[r²SCAN+rVV10//rev-vdW-DF2] the reaction Ni(CO)4* → Ni(CO)3* + CO* on Ni/Si-terminated NiSi(111) precovered with 5.2 Cl per nm², 1.16 nm² cell (remark: the same calculation in rev-vdW-DF2 missed its lab check on clean surfaces' barriers; the barrier may be far too high, as the path may not begin at the reactant's lowest pose; the layer rearranges into a higher form than its reference, and a lower one may exist; the search may have missed a lower arrangement of the layer; the barrier may be far too high, as the top wasn't joined to the reactant; no saddle, as the path falls straight to the products): energy of the proposed path's top relative to the gas-phase reactant = 0.43 eV
[rev-vdW-DF2] the reaction Rh(CH2CHCH2)(CO)2* → Rh(CH2CHCH2)(CO)* + CO* on Si-terminated MnP-type RhSi(011) (axes b < a < c) precovered with 12.6 H per nm², 1.58 nm² cell (remark: this method missed its lab check on clean surfaces' barriers; the surface itself rearranges; the layer rearranges into a higher form than its reference, and a lower one may exist; no saddle was found on the path): energy of the proposed path's top relative to the gas-phase reactant = -0.56 eV
[r²SCAN+rVV10//rev-vdW-DF2] reaction CoCp(CO)2* → Co(CO)2* + (Cp)* on Co/Si-terminated CoSi(100) precovered with 2.6 N(CH3)2 per nm², simulation cell of 1.56 nm² in the surface plane (remark: the same calculation in rev-vdW-DF2 missed its lab check on clean surfaces' barriers; no saddle, and the path may rise further; the slab's lower magnetic state isn't used): energy of the proposed path's top relative to the gas-phase reactant = -1.95 eV
[optB88-vdW//rev-vdW-DF2] dissociation of adsorbed O3 into adsorbed O2 and O on O-precovered Ir(211) (9.1 O atoms per nm²), simulation cell of 1.09 nm² in the surface plane (remark: the same calculation in rev-vdW-DF2 missed its lab check on clean surfaces' barriers; the layer has a lower arrangement that the search missed; the layer rearranges into a higher form than its reference, and a lower one may exist; the search may have missed a lower arrangement of the layer; any barrier to entering the layer is left out; no saddle, as the path falls straight to the products): energy of the proposed path's top relative to the gas-phase reactant = -1.03 eV
[optB88-vdW//rev-vdW-DF2] surface reaction SiBr3N(CH3)2(ads) → SiBr2N(CH3)2(ads) + Br(ads) on ScSi(010) with mixed Sc/Si termination (c < a < b) (remark: the same calculation in rev-vdW-DF2 missed its lab check; it probably has a faster way to split; no saddle, as the path falls straight to the products; a reactant or product has no intact minimum; further bonds break past the saddle): energy of the proposed path's top relative to the gas-phase reactant = -1.64 eV
[rev-vdW-DF2] elementary step RhCl(PF3)2* → Rh(PF3)2* + Cl* on H-covered Rh(211) with 11.2 preadsorbed H atoms per nm², simulation cell of 1.78 nm² in the surface plane (remark: this method missed its lab check on clean surfaces' barriers; no saddle, as the path falls straight to the products; a reactant or product has no intact minimum): energy of the proposed path's top relative to the gas-phase reactant = -3.54 eV